Q: What does DFT-PBEsol give for Ga3As2Sb (P3m1, no. 156)?
A: The computed bandgap energy is 0.00 eV.

Q: What does DFT-PBE give for Y3LuO6 (R3) (+3.6% biaxial strain in the (0001) plane) (remark: doubtful)?
A: The strain energy is 33.20 meV atom⁻¹.

Task: estimate the PET-OMAD-S (machine-learned potential) result for Hg2SeTe (P3m1, no. 156) (+1.2% uniaxial strain along [11-20]).
Answer: mean atomic volume 31.8 Å3/atom

Q: What does DFT-PBEsol give for Si3C2Ge (P3m1, no. 156) (at 1.5 GPa)?
A: The density of electronic states g(E) within roughly 0.4 eV on either side of the Fermi level is 0.219 states/eV per atom.